(SiO2)0.667(B2O3)0.3(Li2O)0.033 glass by r2SCAN+rVV10 (remark: a learned potential made the glass; the cells have voids) -> κ_min (Cahill-Pohl, 300 K) 0.95 W/(m K), glass-limit thermal conductivity from Cahill's formula for T ≫ ΘD 1.1 W/(m K), longitudinal wave velocity 4.93 km s⁻¹, transverse sound velocity vt 2.93 km s⁻¹
(Ga2O3)0.204(In2O3)0.204(SiO2)0.408(ZnO)0.183 glass by r2SCAN+rVV10 (remark: a learned potential made the glass) -> κ_min (Cahill-Pohl, 300 K) 0.96 W/(m K), glass-limit thermal conductivity from Cahill's formula for T ≫ ΘD 1.1 W/(m K), longitudinal wave velocity 5.13 km s⁻¹, transverse sound velocity vt 2.66 km s⁻¹